Simulation summary

At the r2SCAN level, ScHfRuRh (space group P4mm) shows a lightness (L*) of 73, a CIELAB red-green coordinate a* of 3, a b* of 7 and a CIE 1976 a,b chroma of 8.
According to r2SCAN, La2Ni3AgGe4 (space group P-4m2, #115) has a mean imaginary part of the interband dielectric function from 800 to 2500 nm of 28.
At the r2SCAN level, K5Li2NdF10 (space group Pnma, #62) shows a 3p-projected electron count per K site in the occupied bands of 6.0, a K 3p-band center vs. VBM (occupied states) of -9.67 eV, a 5d-projected electron count per Nd site in the occupied bands of 1.0, a Nd 5d-band center vs. VBM (occupied states) of -1.79 eV, a 2p-projected electron count per F site in the occupied bands of 5.8 and a F 2p-band center vs. VBM (occupied states) of -0.89 eV.
According to r2SCAN, ZrNbB4 (space group P6/mmm, #191) has an average Bader volume per Zr atom of 11.7 Å³, an average Bader volume per Nb atom of 11.5 Å³ and an average Bader volume per B atom of 8.8 Å³.
According to r²SCAN+rVV10, Yb2Cl3 (space group C2/m, #12) has a heat of formation of -2.31 eV/atom.
At the r2SCAN level, Ca2Ir2Al (space group C2/c, #15) shows a mean imaginary part of the interband dielectric function from 800 to 2500 nm of 24.
According to r²SCAN+rVV10 shifted to the HSE06 gap, Cs2HfCl4F2 (space group C2/m, #12) has a refractive index in the long-wavelength limit of 1.69, an optical permittivity ε_opt of 2.85, a refractive index n (λ = 589 nm) of 1.71, an optical birefringence (λ → ∞) of 0.083, an optical birefringence at 589 nm of 0.092 and a ν_d of 45.
According to r2SCAN, TbAc2InO6 (space group P2_1/c, #14) (remark: 4f levels left out) has a calculated band gap of 4.24 eV.
At the r2SCAN level, Lu2MgS4 (space group Fd-3m) shows an electron band mass of 0.47 m0.
According to r²SCAN shifted to the HSE06 gap with spin–orbit coupling, K2YBiTe4 (space group P2/m) has a refractive index in the long-wavelength limit of 2.98, an optical permittivity ε_opt of 8.89, a refractive index n (λ = 589 nm) of 3.85, an optical birefringence (λ → ∞) of 0.400, an optical birefringence at 589 nm of 1.023 and a lowest photon energy with direct absorption coefficient α_dir ≥ 1 μm⁻¹ of 1.57 eV.
At the r2SCAN level, SrPd2ZnAl (space group I-4m2, #119) shows a heat of formation of -0.65 eV/atom.
According to r2SCAN, CsPb(HF2)3 (space group R-3) has a V/N of 15.5 Å³ per atom.
At the r2SCAN level, ordered LaMg0.25Zn0.75 (space group Pmmm, #47) shows a magnesium electric field gradient (V_zz) of -0.41 ×10²¹ V/m², an EFG asymmetry parameter η at the Mg site of 0.59, a magnitude of e²qQ/h at the Mg site of 1.98 MHz and a highest ν_NQR(Mg) of 0.562 MHz.
At the r2SCAN level, Sr2Pd5Ga4 (space group Fmmm, #69) shows a reflectivity for light of wavelength 450 nm of 50 %, a reflectivity for light of wavelength 550 nm of 59 %, a reflectivity for light of wavelength 633 nm of 64 % and a reflectivity for light of wavelength 650 nm of 64 %.
At the r²SCAN+U+rVV10 level, NaLiFeI5 (space group C2/c, #15) shows a calculated minimum vertical gap between the valence and conduction bands of 1.10 eV and a calculated band gap in the presence of spin-orbit coupling of 0.95 eV.
According to r²SCAN+rVV10, SrLa3Se4 (space group Cmmm, #65) has a lightness (L*) of 53, a CIELAB red-green coordinate a* of -9, a b* of 31 and a CIE 1976 a,b chroma of 32.
According to r2SCAN, Ca2InSi (space group P2_1/m, #11) has a wavelength of the dip in reflectivity of 520 nm and a reflectance at the dip of 42 %.
At the r²SCAN+U level, Ti2O3 (space group C2/m) shows a mean net atomic charge of Ti from Bader analysis of 2.03 e and a mean net atomic charge of O from Bader analysis of -1.36 e.
At the r2SCAN level, CeCoPH (space group P4/nmm, #129) shows a reflectivity for light of wavelength 450 nm of 38 %, a reflectivity for light of wavelength 550 nm of 51 %, a reflectivity for light of wavelength 633 nm of 50 % and a reflectivity for light of wavelength 650 nm of 49 %.
At the r2SCAN level, V2FePt (space group P4/mmm, #123) shows a V magnetic moment of 1.50 Bohr magnetons, a Fe magnetic moment of -2.64 Bohr magnetons and a Pt magnetic moment of 0.08 Bohr magnetons.
At the r2SCAN level, ZnCrSnS4 (space group Imma, #74) shows a mean net atomic charge of Zn from Bader analysis of 0.98 e, a mean net atomic charge of Cr from Bader analysis of 1.38 e, a mean net atomic charge of Sn from Bader analysis of 1.48 e and a mean net atomic charge of S from Bader analysis of -0.96 e.
According to r²SCAN+U, Sr2MnNbO6 (space group C2/m) has a ⟨μ_spin(Mn)⟩ including induced moments of 4 Bohr magnetons.
According to r²SCAN+rVV10, Sr3ZnN (space group Pm-3m, #221) has a heat of formation of -0.44 eV/atom.
At the r2SCAN level, La2Zn5Si3 (space group P-4m2, #115) shows a lightness (L*) of 84, a CIELAB red-green coordinate a* of 1, a b* of 1 and a CIE 1976 a,b chroma of 1.
At the HSE06 level, AgVS2 (space group P-6m2, #187) shows a calculated band gap of 0.42 eV.
According to r2SCAN, Ti5Mo (space group P-1, #2) has a V/N of 16.8 Å³ per atom.
According to r2SCAN, HfVAl (space group Amm2) has a maximum ρλ over the transport axes of 55.4 ×10⁻¹⁶ Ω m².
At the r2SCAN level, Mn2As3 (space group R-3c, #167) shows a net magnetization of 0.00 μB per atom.
According to r2SCAN, Hf2Ru5B4 (space group Pbam) has a 5d-projected local density of states at the Fermi level per eV per hafnium atom of 0.38, a 4d-projected local density of states at the Fermi level per eV per ruthenium atom of 0.53 and a 2p-projected local density of states at the Fermi level per eV per boron atom of 0.21.
According to r²SCAN shifted to the HSE06 gap, BaDy2PdO5 (space group P4/mbm, #127) (remark: 4f levels left out) has a lowest photon energy with direct absorption coefficient α_dir ≥ 1 μm⁻¹ of 4.09 eV, a calculated absorption edge offset above E_g of 0.20 eV, a lowest photon energy with direct absorption coefficient α_dir ≥ 10 μm⁻¹ of 4.35 eV, a direct absorption coefficient at 589 nm of 0.00 per μm and a maximum theoretical PV efficiency for a 0.5-micrometer-thick absorber (direct absorption only) of 0.0 %.
At the r2SCAN level, Hf3Pd (space group Cmcm, #63) shows a maximum ρλ over the transport axes of 30.1 ×10⁻¹⁶ Ω m².
At the r2SCAN level, Sc2HfZn3 (space group P4/mmm, #123) shows a total spin moment (SOC included) of 0.60 μB per formula unit.